Zn3GeSb4 (I-42m), neutral Zn vacancy (site 2 of 2), 32-atom cell; r2SCAN meta-GGA; density of states within about 0.4 eV of the Fermi level 0.407 states/eV per atom
Ru5Ni3 (P-6m2), substitutional silver impurity at the ruthenium site (AgRu) (site 2 of 3), with 20% silver; HSE06 hybrid DFT; density of states within about 0.4 eV of the Fermi level 0.748 states/eV per atom
Mn3Fe4 (R3), Ru substituting for Fe (site 2 of 2), 1 in 20; r2SCAN meta-GGA (remark: doubtful); density of states within about 0.4 eV of the Fermi level 0.781 states/eV per atom; spin polarisation near the Fermi level -36.56 %; net spin moment of the cell 82.3 μB; largest spin moment on one atom 3.735 μB
Y2Al (Pnma); mBEEF; density of states within about 0.4 eV of the Fermi level 0.810 states/eV per atom
TaNbMo2P4 (P3m1), Cl substituting for P (site 3 of 8), 4.17% Cl; HSE06 hybrid DFT; density of states within about 0.4 eV of the Fermi level 0.366 states/eV per atom
HfTiSb (P4/nmm), neutral hafnium vacancy (VHf), 24-atom supercell; r2SCAN meta-GGA; density of states within about 0.4 eV of the Fermi level 0.683 states/eV per atom
NiAs-type AlAs (P63/mmc), Re substituting for Al, 1 in 36; r2SCAN meta-GGA (remark: doubtful); density of states within about 0.4 eV of the Fermi level 0.235 states/eV per atom
ZrMoSi (Pnma), substitutional gold impurity at the molybdenum site (AuMo), with 12.5% gold; r2SCAN meta-GGA; density of states within about 0.4 eV of the Fermi level 0.449 states/eV per atom